First-principles data

SrTiO3 in R3m, +1.5% biaxial strain in the (11-20) plane by LDA → direction-averaged in-plane stress σ_ip (positive for tension) 4.856 GPa
Cd3SeTe2 in C222, ε_biax = -4.5% in the (100) plane by r2SCAN → direction-averaged in-plane stress σ_ip (positive for tension) -3.359 GPa
ordered Ba0.5Sr0.5TiO3 in Fm-3m, ε_biax = +1.5% in the (001) plane by LDA → direction-averaged in-plane stress σ_ip (positive for tension) 5.581 GPa
Fe2Si3 in P-4c2, +1.5% biaxial strain in the (001) plane by PBEsol → direction-averaged in-plane stress σ_ip (positive for tension) 6.005 GPa
RuPt4 in I4/mmm, -1.5% biaxial strain in the (001) plane by PBE → direction-averaged in-plane stress σ_ip (positive for tension) -5.864 GPa
ordered Si0.5Ge0.5 in Pm, +2% biaxial strain parallel to (001), zero out-of-plane strain by PBE → direction-averaged in-plane stress σ_ip (positive for tension) 3.547 GPa
ordered Mg0.5Cd0.25Zn0.25O in C2/m, +2% biaxial strain parallel to (100), zero out-of-plane strain by PBEsol → direction-averaged in-plane stress σ_ip (positive for tension) 6.766 GPa
TaPbS2 in P63/mmc, -1.6% biaxial strain in the (0001) plane by PBE → direction-averaged in-plane stress σ_ip (positive for tension) -3.176 GPa
ordered Sr0.5Ca0.5CuO2 in P4/mmm, ε_biax = +0.5% in the (001) plane by PBEsol (remark: doubtful) → direction-averaged in-plane stress σ_ip (positive for tension) 2.260 GPa
Ga5BAs6 in P3m1, ε_biax = +1.5% in the (10-10) plane by PBEsol → direction-averaged in-plane stress σ_ip (positive for tension) 2.215 GPa
tantalum tetratelluride in P4/mcc, -3.6% biaxial strain parallel to (001), zero out-of-plane strain by PBE → direction-averaged in-plane stress σ_ip (positive for tension) -4.013 GPa
W3MnCo4P4 in Pm, -1.6% biaxial strain in the (010) plane by PBEsol (remark: doubtful) → direction-averaged in-plane stress σ_ip (positive for tension) -5.290 GPa
tungsten trisulfide in Pm-3m, ε_biax = -2.4% in the (111) plane by r2SCAN → direction-averaged in-plane stress σ_ip (positive for tension) -3.048 GPa
Ge2Ga2Te5 in P-3m1, +2% biaxial strain parallel to (0001), zero out-of-plane strain by rev-vdW-DF2 → direction-averaged in-plane stress σ_ip (positive for tension) 1.837 GPa
Ba2SnTiO6 in P4/mmm, -3% biaxial strain in the (001) plane by PBE → direction-averaged in-plane stress σ_ip (positive for tension) -10.12 GPa
Sn2Ge2SeSTe2 in Pm, +3% biaxial strain in the (001) plane by rev-vdW-DF2 → direction-averaged in-plane stress σ_ip (positive for tension) 1.419 GPa